r2SCAN run on FeAl6 [Cmcm] finished: lightness (L*) = 83, a* coordinate in CIELAB color space = 1, CIELAB b* = -2, colour coordinate C* (CIELAB) = 2
r2SCAN run on InNTb3 [#221] finished: lightness (L*) = 80, a* coordinate in CIELAB color space = 2, CIELAB b* = 6, colour coordinate C* (CIELAB) = 6
r2SCAN run on CuNi4Pd5 [#123] finished: lightness (L*) = 86, a* coordinate in CIELAB color space = 1, CIELAB b* = 5, colour coordinate C* (CIELAB) = 5
r2SCAN run on Ga2LaPt2 [#139] finished: lightness (L*) = 73, a* coordinate in CIELAB color space = 10, CIELAB b* = 9, colour coordinate C* (CIELAB) = 14
r2SCAN run on InPd4Sr2Zn3 [#115] finished: lightness (L*) = 86, a* coordinate in CIELAB color space = -3, CIELAB b* = 13, colour coordinate C* (CIELAB) = 13
r2SCAN run on AlHf4Sn [#97] finished: lightness (L*) = 73, a* coordinate in CIELAB color space = 2, CIELAB b* = -4, colour coordinate C* (CIELAB) = 4
r2SCAN run on AgAl2Cu2 [#127] finished: lightness (L*) = 89, a* coordinate in CIELAB color space = 0.00, CIELAB b* = 0.00, colour coordinate C* (CIELAB) = 1
r2SCAN+rVV10 run on KSe3Ta [#186] finished: lightness (L*) = 70, a* coordinate in CIELAB color space = -6, CIELAB b* = 12, colour coordinate C* (CIELAB) = 14
r2SCAN run on Fe2IrZr3 [#123] finished: lightness (L*) = 77, a* coordinate in CIELAB color space = 1, CIELAB b* = 3, colour coordinate C* (CIELAB) = 3
r2SCAN run on Cu5Ga2Zn [#123] finished: lightness (L*) = 74, a* coordinate in CIELAB color space = -3, CIELAB b* = -9, colour coordinate C* (CIELAB) = 9
r2SCAN run on Rh4SnGe3 [Pm] finished: lightness (L*) = 77, a* coordinate in CIELAB color space = -2, CIELAB b* = 4, colour coordinate C* (CIELAB) = 5
r2SCAN run on B2GeTa5 [#140] finished: lightness (L*) = 76, a* coordinate in CIELAB color space = 1, CIELAB b* = 3, colour coordinate C* (CIELAB) = 3
r2SCAN run on Pd2Pt3 [I4/mmm] finished: lightness (L*) = 90, a* coordinate in CIELAB color space = 0.00, CIELAB b* = 4, colour coordinate C* (CIELAB) = 4
r2SCAN run on IrRh2Ti [#123] finished: lightness (L*) = 84, a* coordinate in CIELAB color space = 1, CIELAB b* = -3, colour coordinate C* (CIELAB) = 3
r2SCAN run on CuTc2Zr3 [#123] finished: lightness (L*) = 77, a* coordinate in CIELAB color space = -1, CIELAB b* = -4, colour coordinate C* (CIELAB) = 4
r2SCAN run on HfSbSc [#139] finished: lightness (L*) = 71, a* coordinate in CIELAB color space = 7, CIELAB b* = 5, colour coordinate C* (CIELAB) = 9
r2SCAN run on Nb3TaW4 [#47] finished: lightness (L*) = 78, a* coordinate in CIELAB color space = 3, CIELAB b* = 0.00, colour coordinate C* (CIELAB) = 3
r2SCAN run on BaLaPt2 [#166] finished: lightness (L*) = 66, a* coordinate in CIELAB color space = 3, CIELAB b* = -6, colour coordinate C* (CIELAB) = 7
r2SCAN run on Y2MgZn [P4/mmm] finished: lightness (L*) = 79, a* coordinate in CIELAB color space = -2, CIELAB b* = 6, colour coordinate C* (CIELAB) = 6
r2SCAN run on Al8Ca3Sc [#160] finished: lightness (L*) = 81, a* coordinate in CIELAB color space = -6, CIELAB b* = 0.00, colour coordinate C* (CIELAB) = 6
r2SCAN run on Fe4Co2GeSi [P-4m2] finished: lightness (L*) = 82, a* coordinate in CIELAB color space = -1, CIELAB b* = 6, colour coordinate C* (CIELAB) = 6
r2SCAN run on Ru4AgGa5 [P4/mmm] finished: lightness (L*) = 72, a* coordinate in CIELAB color space = -1, CIELAB b* = 6, colour coordinate C* (CIELAB) = 6
r2SCAN run on Ag4PdPt4 [#139] finished: lightness (L*) = 82, a* coordinate in CIELAB color space = 1, CIELAB b* = 4, colour coordinate C* (CIELAB) = 4
r2SCAN run on Ge2LaMg2 [#139] finished: lightness (L*) = 78, a* coordinate in CIELAB color space = -1, CIELAB b* = 4, colour coordinate C* (CIELAB) = 5
r2SCAN run on Al9Hf2Sc [#123] finished: lightness (L*) = 76, a* coordinate in CIELAB color space = -4, CIELAB b* = -3, colour coordinate C* (CIELAB) = 5
r2SCAN run on Ni3Cu3Al2 [Pmmm] finished: lightness (L*) = 80, a* coordinate in CIELAB color space = 3, CIELAB b* = 3, colour coordinate C* (CIELAB) = 5
r2SCAN run on InPd6Y12 [#204] finished: lightness (L*) = 78, a* coordinate in CIELAB color space = 2, CIELAB b* = 1, colour coordinate C* (CIELAB) = 3
r2SCAN+rVV10 run on InSY2 [#160] finished: lightness (L*) = 76, a* coordinate in CIELAB color space = 0.00, CIELAB b* = 2, colour coordinate C* (CIELAB) = 2
r2SCAN run on Au2CuZn [#139] finished: lightness (L*) = 91, a* coordinate in CIELAB color space = 3, CIELAB b* = 30, colour coordinate C* (CIELAB) = 30
r2SCAN run on Cu6IrZn10 [#162] finished: lightness (L*) = 85, a* coordinate in CIELAB color space = -1, CIELAB b* = 7, colour coordinate C* (CIELAB) = 7
r2SCAN run on LaPO [Cmcm] finished: lightness (L*) = 55, a* coordinate in CIELAB color space = 25, CIELAB b* = -5, colour coordinate C* (CIELAB) = 26
r2SCAN run on SbY5Zn2 [#140] finished: lightness (L*) = 74, a* coordinate in CIELAB color space = 2, CIELAB b* = 11, colour coordinate C* (CIELAB) = 11